ZnO (hexagonal, P63mc) with 6.25% V occupancy on the Zn site (2.6×10²¹ cm⁻³), non-SOC calculation, ordered array of neutral impurities, host at its undoped r2SCAN lattice constants by r2SCAN (remark: not checked against measurements) → centroid of the third-lowest spin-majority V d resonance in the CB relative to E_VBM 3.74 eV, bottom of the third-lowest majority-spin V d level in the conduction band (above the valence band edge) 3.59 eV, top of the third-lowest majority-spin V d level in the conduction band (above the valence band edge) 4.05 eV, filling of the third-lowest conduction-band V d level (majority spin) 0.0 %, share on V of the third-lowest majority-spin V d level in the conduction band 71 %